Q: What does r2SCAN+rVV10 give for rubidium hexafluorobismuthate (No. 148)?
A: The net spin moment is 0.00 μB/atom.